{"formula": "CuFeO(AsO4)", "sg": "#15", "xc": "r2SCAN+rVV10", "largest local moment [μB]": 3.90, "μ_0M_s [T]": 0.00, "energy advantage of parallel spin alignment over the best alternative arrangement [meV per magnetic atom]": -65}
{"formula": "Rb3K5Be8O12", "sg": "P1", "xc": "r2SCAN+rVV10", "E_form [eV per atom]": -2.33}
{"formula": "YbPt2Si2", "sg": "P4/nmm", "xc": "r²SCAN", "volume [A^3/atom]": 17.1}
{"formula": "Na3GdH6", "sg": "#14", "xc": "r2SCAN+rVV10", "remark": "the magnetic order is undecided", "magnetic moment per atom [μB/atom]": 0.70}